## AgZn<sub>11</sub>Ga<sub>17</sub> (space group Cm)
r2SCAN results
4p orbital population per Ga atom (occupied states): 2.3
centroid of the occupied Ga 4p PDOS (E<sub>F</sub> = 0): -4.13 eV

## Pu3O8 (space group Cmcm)
r2SCAN results
shortest Pu–O bond length: 1.85 angstrom

## RhSi<sub>64</sub> (space group P-43m)
r2SCAN results
ΔH<sub>f</sub>: 0.01 eV atom⁻¹

## CrMn<sub>2</sub>As<sub>3</sub> (space group P2/m)
r2SCAN results
ΔH<sub>f</sub>: -0.43 eV atom⁻¹

## Na<sub>3</sub>Bi<sub>2</sub>SbTe<sub>6</sub> (space group C2/m)
r²SCAN+rVV10 results
ΔH<sub>f</sub>: -0.60 eV atom⁻¹

## La<sub>3</sub>NiCu (space group C2/m)
r2SCAN results
ρ × λ (worst axis): 30.3 ×10⁻¹⁶ Ω m²
spin polarization P of the electric current: 11 %

## Ag<sub>2</sub>Br<sub>2</sub>Cl (space group C2/m)
r²SCAN+rVV10 results
shear modulus μ: 10.7 GPa
E: 28.8 GPa
lateral contraction ratio ν: 0.34
mass per unit volume: 5.46 g cm⁻³
modulus of hydrostatic compression: 26.1 GPa
A^U: 2.0

## BaAu<sub>6</sub>Sn<sub>4</sub> (space group P-6)
r2SCAN results
ΔH<sub>f</sub>: -0.31 eV atom⁻¹

## Ca5Pd2 (space group C2/c)
r2SCAN results
stiffness coefficient c<sub>46</sub>: -0.9 GPa

## BiNiPtO6 (space group P42nm)
r²SCAN+U results
5d orbital population per Pt atom (occupied states): 7.3
occupied Pt 5d band center relative to the valence band maximum: -4.63 eV
2p orbital population per O atom (occupied states): 4.9
occupied O 2p band center relative to the valence band maximum: -3.35 eV

## NbSn<sub>5</sub> (space group Pmma)
r2SCAN results
unscreened free-electron (Drude) plasma energy: 3.07 eV
minimum unscreened ħω_p over polarizations: 2.88 eV
lowest bulk plasmon energy: 14.78 eV
−ε<sub>1</sub>/ε<sub>2</sub> at 633 nm: 0.05
total solar absorptance of an opaque surface: 35 %
luminous transmittance of a 10 nm thick film: 10 %

## LaZn6Ga2 (space group P4/mmm)
r2SCAN results
principal component of the electric field gradient at the lanthanum site: 5.17 ×10²¹ V/m²
η of the EFG at La: 0.00
magnitude of the La quadrupole coupling constant: 25.8 MHz
highest pure quadrupole resonance frequency of lanthanum: 5.52 MHz
principal component of the electric field gradient at the gallium site: 4.79 ×10²¹ V/m²
η of the EFG at Ga: 0.00